First-principles data

compound	system	method	remark	shift in adsorption energy vs. the clean surface (positive if weaker) [eV]
SiH₂I/CO-covered δ-Ni₂Si(100) (b < a < c, Ni-terminated, 5.7 CO/nm²)	supercell area of 1.05 nm²	r²SCAN+rVV10//rev-vdW-DF2	the same calculation in rev-vdW-DF2 missed its lab check on clean surfaces; the layer rearranges into a higher form than its reference, and a lower one may exist; a pose with a barely broken bond is lower; an adsorbed state may be short-lived	0.89
CH₃CH₂I on Ru(0001) + 3.1 Me-amd/nm² precoverage	1.59 nm² cell, Me-amd: N,N'-dimethylacetamidinate	r²SCAN+rVV10//rev-vdW-DF2	the same calculation in rev-vdW-DF2 missed its lab check on clean surfaces; the clean surface's cell may differ in width	0.78
SiHI₂ on TaSi₂(10-12) with Si termination and an I precoverage of 6.5 per nm²	supercell area of 1.53 nm²	RPBE//rev-vdW-DF2	the same calculation in rev-vdW-DF2 missed its lab check on clean surfaces; the surface itself rearranges; the layer rearranges into a higher form than its reference, and a lower one may exist; an adsorbed state may be short-lived; the search may have missed a lower arrangement of the layer	2.09
atomic boron adsorbed on rhodium (211) with boron preadsorbed at 11.2 atoms/nm²	supercell area of 1.78 nm²	rev-vdW-DF2	this method missed its lab check on clean surfaces; the clean surface's cell may differ in width	0.85
atomic H on Si-terminated tetragonal MoSi₂(112) with 7.3 H per nm² preadsorbed	supercell area of 1.65 nm²	r²SCAN+rVV10//rev-vdW-DF2	the same calculation in rev-vdW-DF2 missed its lab check on clean surfaces; the clean surface's cell may differ in width	0.26
NiCl₂_ad on the NiSi(111) facet terminated by both Ni and Si and already bearing Cl adatoms at an areal density of 6.9 nm⁻²	supercell area of 1.16 nm²	optB88-vdW//rev-vdW-DF2	the same calculation in rev-vdW-DF2 missed its lab check on clean surfaces; the layer rearranges into a higher form than its reference, and a lower one may exist; it may split as it lands	1.65
CH3O adsorbed on Ir(111) precovered with 1.9 (Cp) per nm²	1.61 nm² cell	r²SCAN+rVV10//rev-vdW-DF2	the same calculation in rev-vdW-DF2 missed its lab check on clean surfaces; the layer has a lower arrangement that the search missed; the clean surface's cell may differ in width	-0.02
Si₃H₈ on Si-terminated CoSi₂(111) with 0.7 iPr-DAD nm⁻² preadsorbed	1.49 nm² cell, iPr-dad: 1,4-diisopropyl-1,4-diazabutadiene	optB88-vdW//rev-vdW-DF2	the same calculation in rev-vdW-DF2 missed its lab check on clean surfaces; the clean surface's cell may differ in width	-0.21
SiH₂Cl₂/Mo₃Si(110) (Si-terminated, Si precoverage 8.9 nm⁻²)	supercell area of 1.35 nm²	r²SCAN+rVV10//rev-vdW-DF2	the same calculation in rev-vdW-DF2 missed its lab check on clean surfaces; an adsorbed state may be short-lived; it binds differently on the clean surface	1.23
SiH₃CH₃ on Co/Si-terminated CoSi(100) with 6.8 preadsorbed CH₃ per nm²	supercell area of 1.17 nm²	optB88-vdW//rev-vdW-DF2	the same calculation in rev-vdW-DF2 missed its lab check on clean surfaces; it may split as it lands	0.66
WO₂ on Si-terminated tetragonal WSi₂(112) with 12.1 preadsorbed O atoms per nm²	supercell area of 1.24 nm²	RPBE//rev-vdW-DF2	the same calculation in rev-vdW-DF2 missed its lab check on clean surfaces; the surface itself rearranges; the layer rearranges into a higher form than its reference, and a lower one may exist; an adsorbed state may be short-lived; may include a further rebuilding of the surface; the clean surface was searched harder than the layer	1.24
SiH₃CH₃ on NbSi₂(10-12) with Si termination and an F precoverage of 16.3 per nm²	supercell area of 1.53 nm²	RPBE//rev-vdW-DF2	the same calculation in rev-vdW-DF2 missed its lab check on clean surfaces; the surface itself rearranges; it may split as it lands; the layer has a lower arrangement that the search missed; may include a further rebuilding of the surface; it binds differently on the clean surface	0.29
Al(CH₃)₃ on Al/Sc-terminated Al₃Sc(111) with 8.6 preadsorbed CH₃ per nm²	supercell area of 1.16 nm²	RPBE//rev-vdW-DF2	the same calculation in rev-vdW-DF2 missed its lab check on clean surfaces; it binds differently on the clean surface	0.37
CH₃ surface species on the mixed Al–Ni termination of NiAl(110) with cyclopentadienyl (Cp) preadsorbed at an areal density of 3.7 nm⁻²	supercell area of 1.64 nm²	rev-vdW-DF2	this method missed its lab check on clean surfaces; the clean surface's cell may differ in width	-0.04
MoO2I2 adsorbed on Mo(321) precovered with 5.4 Al per nm²	1.11 nm² cell	r²SCAN+rVV10//rev-vdW-DF2	the same calculation in rev-vdW-DF2 missed its lab check on clean surfaces; it may split as it lands; the clean surface was searched harder than the layer	1.55
Cu(P(CH3)3)(acac) adsorbed on Al-terminated θ-CuAl2(001) precovered with 5.5 C2H5 per nm²	1.83 nm² cell, acac: acetylacetonate	r²SCAN+rVV10//rev-vdW-DF2	the same calculation in rev-vdW-DF2 missed its lab check on clean surfaces; the surface itself rearranges; an adsorbed state may be short-lived; it may split as it lands; a bond is so stretched that an adsorbate may be little more than its pieces; the clean surface was searched harder than the layer; it binds differently on the clean surface	3.16
SiH₂Cl₂ adsorbed on the Ru/Si-terminated (110) facet of RuSi with CsCl-type structure at an Cl precoverage of 7.2 per nm²	supercell area of 0.97 nm²	rev-vdW-DF2	this method missed its lab check on clean surfaces; the layer rearranges into a higher form than its reference, and a lower one may exist; an adsorbed state may be short-lived; it may split as it lands	1.09
CH₃C(C)NC_ad on the CoAl(110) facet terminated by both Al and Co and already bearing I adatoms at an areal density of 2.2 nm⁻²	supercell area of 0.91 nm²	optB88-vdW//rev-vdW-DF2	the same calculation in rev-vdW-DF2 missed its lab check on clean surfaces; the program warned about an electronic state	-0.07
Pt(CH₂CHCH₂)₂ on the Si-terminated PtSi(011) surface (axes b < a < c) with a precoverage of 17.7 Pt per nm²	supercell area of 1.58 nm²	optB88-vdW//rev-vdW-DF2	the same calculation in rev-vdW-DF2 missed its lab check on clean surfaces; the surface itself rearranges; it binds differently on the clean surface	0.57
Ni(CO)3 adsorbed on Si-terminated NiSi2(111) precovered with 15.6 Ni per nm²	1.15 nm² cell	rev-vdW-DF2	this method missed its lab check on clean surfaces; it binds differently on the clean surface	-1.97